Calculated properties

PbSeO3 in Ama2, No. 40 was studied in DFT (PBE), where its theoretical E_gap equals 3.14 eV. In experiments on PbSeO3 (P21/m), the band gap is 3.17 eV.
Within r2SCAN+U, VHgCl3 in P63/mmc, No. 194 is found to have a cell volume per atom of 26.6 Å³/atom.
EuH2B2O3 in P321 was studied in r2SCAN meta-GGA, where its cell volume per atom equals 8.8 Å³/atom.
Within DFT (PBE), ReB2 in Pmmn, No. 59 is found to have a magnetic moment of 0.00 μB per atom.